CsRbSe (space group P4/nmm), (100) surface, 5.7 Å film by PET-OMAD-S+D3(BJ) (machine-learned potential) => surface energy 0.32 J/m2
Ga5N2As3 (space group C2) by MACE-MPA-0 (machine-learned potential) => formation energy -0.21 eV/atom
TaGe2, (0001) slab, approx. thickness 9 Å, Si instead of the outermost Ge by r2SCAN => density of states within about 0.2 eV of the Fermi level 0.519 states/eV per atom
TaZrC2 (space group R-3m, rhombohedral), hafnium incorporated on the tantalum sublattice, 1 out of 7 by PBE (remark: doubtful: it includes the strain energy of another functional's geometry) => substitution energy -0.70 eV
BaSr (space group Pm-3m), K substituting for Ba, 1 in 16 by revPBE (remark: doubtful: it includes the strain energy of another functional's geometry) => substitution energy 0.39 eV
CrBr2Cl, two-dimensional structure by SevenNet-l3i5 (machine-learned potential) => formation energy -1.01 eV/atom
Al5InAs6 (space group Cm, monoclinic), neutral aluminum vacancy (site 4 of 5), simulation box of 36 atoms by HSE06 => computed widest gap near the Fermi level 1.413 eV, computed gap between filled and empty levels 0.000 eV, net spin moment of the cell 1 μB, largest spin moment on one atom 0.147 μB
α-CuV2O6 (space group P-1), (100) surface, 13.3 Å film by r²SCAN+D3(BJ) (remark: doubtful) => magnetic moment 0.11 μB/atom
SnGe2STe2 (space group Cm, monoclinic) by PBE => shortest distance between two atoms 2.513 Å
SnCoO3 (space group R3c, rhombohedral) by PBE (remark: not the ground state) => largest spin moment on one atom 2.586 μB
(11-20)-oriented B4N2AsP surface (space group R3m, rhombohedral), 5.9 Å thick film by PBE => electron affinity 4.15 eV
(110)-oriented CdLi3 surface (space group Fm-3m, cubic), 7.0 Å thick film by PBEsol => work function 3.49 eV
CdI2-type MgI2, two-dimensional structure, 3-layer slab by r²SCAN+D3(BJ) (remark: doubtful: the result may have an error that comes from the set-up or the analysis) => electron effective mass 0.40 m_e
GaP (space group R-3m, rhombohedral), neutral native phosphorus interstitial, supercell of 28 atoms, under gallium-rich conditions by r²SCAN+D3(BJ) (remark: doubtful: it includes the strain energy of another functional's geometry) => formation energy 3.83 eV
GeSi2N4 (space group R3m, rhombohedral), indium incorporated on the silicon sublattice (6-fold site), 1 out of 8 by LDA (remark: doubtful) => net spin moment of the cell 0.126 μB, largest spin moment on one atom 0.014 μB
In4PN3 (space group P-43m, cubic) by PBE => transverse speed of sound in a polycrystal 2.626 km/s, elastic Debye temperature 331.5 K
(10-10)-oriented PbS surface (space group P6_3mc, hexagonal), 7.1 Å thick film by LDA => electron affinity 4.53 eV [measured: PbS (Fm-3m): electron affinity = 4.6 eV (300 K)]
β-HgS (space group F-43m, cubic) by PBEsol => lattice constant a 5.889 Å, density 7.566 g/cm³, mean distance to the nearest neighbour 2.550 Å, mean distance from S to its 4 nearest neighbours 2.550 Å [measured: a = 5.85 Å (cF8), density = 7.73 g/cm³ (β (black), powder)]
NbZrCN (space group R3m, rhombohedral), sulfur incorporated on the nitrogen sublattice, 14.3% S substitution by r2SCAN => density of states within about 0.4 eV of the Fermi level 0.324 states/eV per atom
TiS2 (space group P6_3/mmc, hexagonal), two-dimensional structure, 1L by rVV10 => computed smallest direct gap 1.064 eV
(111)-oriented Ga6MnLa2 surface (space group Fm-3m, cubic), 5.1 Å thick film by PBEsol => magnetic moment 0.20 μB/atom
SnFe3, (0001) slab, approx. thickness 8 Å, Ge instead of the outermost Sn by PBEsol => work function 4.66 eV
(100)-oriented Al3CuLa surface (space group I4mm, tetragonal), 8.5 Å thick film by PBEsol => mean distance to the nearest neighbour 2.598 Å, distance between the film's outermost nuclei 6.647 Å, shortest distance between two atoms 2.372 Å
(0001)-oriented PtMn3 surface (space group P6_3/mmc, hexagonal), 5.9 Å thick film by LDA (remark: doubtful) => density of states at the Fermi level 1.540 states/eV per atom